DFT results

Formula  System  Theory  Remark  Molecular ΔE_ads (negative for binding) [eV]
bare Mo(110)  tetrakis(dimethylamido)hafnium adsorbed on a full inhibitor layer of acetylacetone (enol) (bound by Hacac → C5H7O2* + ½ H2; 3.3 per nm²), less one molecule per cell,, 1.54 nm² cell  optB88-vdW//r2SCAN+rVV10  not checked against measurements  -0.99
clean (110) facet of W  Mo(CO)6 adsorbed on a full inhibitor layer of CF3COOH (bound by CF3COOH → C2OF3* + O* + ½ H2; 3.4 per nm²), less one molecule per cell,, slab cell with a surface area of 1.48 nm²  optB88-vdW//r2SCAN+rVV10  not checked against measurements; the adsorbed precursor has a lower state, perhaps behind a barrier  -0.99
amorphous SiO2 with 4.1 OH per nm²  (cyclopentadienyl)tris(dimethylamido)hafnium adsorbed on a full inhibitor layer of HCOOH (bound by HCOOH + OH* → CHO2* + H2O; 4.1 per nm²), 1.45 nm² cell  ωB97M-V//r2SCAN+rVV10  not checked against measurements; one patch of a glass that a learned potential made; the slab has a lower form  -0.72
bare TiN(100)  MoCl5 adsorbed on a full inhibitor layer of pyrrole (bound by pyrrole → C4H4N* + ½ H2; 3.9 per nm²), 1.78 nm² cell  rev-vdW-DF2//r2SCAN+rVV10  not checked against measurements  -1.61
native oxide of molybdenum, modeled as amorphous MoO₃ with 4.1 OH per nm²  aniline adsorbed, slab cell with a surface area of 1.46 nm²  rev-vdW-DF2//r2SCAN+rVV10  not checked against measurements; an electron probably moves on adsorption; one patch of a glass that a learned potential made; the adsorbed molecule is an ion  -0.85
bare Ru(0001)  tetrakis(dimethylamido)hafnium adsorbed on a full inhibitor layer of acetylacetone (enol) (bound by Hacac → C5H7O2* + ½ H2; 2.5 per nm²), less one molecule per cell,, 1.57 nm² cell  optB88-vdW//r2SCAN+rVV10  not checked against measurements  -1.10
amorphous Si₃N₄ surface with 4.3 NH₂ nm⁻² and 4.3 NH nm⁻²  bis(ethylbenzene)molybdenum adsorbed on a full inhibitor layer of butanal (bound by butanal → C4H8O*; 0.9 per nm²), slab cell with a surface area of 1.16 nm²  r2SCAN+rVV10  not checked against measurements; crowded by its periodic images; one patch of a glass that a learned potential made; the slab has a lower form  -1.11
amorphous HfO₂ with 6.7 OH/nm²  H2 adsorbed on a full inhibitor layer of ethanol (bound by EtOH + OH* → C2H5O* + H2O; 5.9 per nm²), slab cell with a surface area of 1.19 nm²  ωB97M-V//r2SCAN+rVV10  r2SCAN+rVV10 missed its lab check on layers' densities and losses; one patch of a glass that a learned potential made; the reference surface relaxed to a lower form  -0.19
clean (111) facet of Cu  bis(ethylcyclopentadienyl)ruthenium adsorbed on a full inhibitor layer of butanethiol (bound by BuSH → C4H9S* + ½ H2; 6.1 per nm²), slab cell with a surface area of 1.48 nm²  r2SCAN+rVV10  not checked against measurements  -0.45
amorphous Al2O3 with 7.2 OH per nm²  dicarbonyl(methylcyclopentadienyl)(nitrosyl)molybdenum adsorbed on a full inhibitor layer of bis(dimethylamino)dimethylsilane (bound by SiMe2(NMe2)2 + H* → SiC4H12N* + C2H7N; 1.8 per nm²), 1.11 nm² cell  ωB97M-V//r2SCAN+rVV10  not checked against measurements; one patch of a glass that a learned potential made; the slab has a lower form  -0.71
amorphous Ta₂O₅ with 4.7 OH/nm²  (1-ethyl-1,4-cyclohexadiene)(ethylbenzene)ruthenium adsorbed, slab cell with a surface area of 1.27 nm²  HSE06-D3(BJ)//r2SCAN+rVV10  not checked against measurements; one patch of a glass that a learned potential made; the slab has a lower form  -1.70
bare TiSi₂(001) in the C54 phase  tetrakis(dimethylamido)hafnium adsorbed, slab cell with a surface area of 1.57 nm²  rev-vdW-DF2//r2SCAN+rVV10  not checked against measurements; the slab has a lower form  -3.19
clean (0001) facet of Co  WCl5 adsorbed, slab cell with a surface area of 0.84 nm²  rev-vdW-DF2//r2SCAN+rVV10  this method missed its lab check on desorption; its electronic state is in doubt  -3.77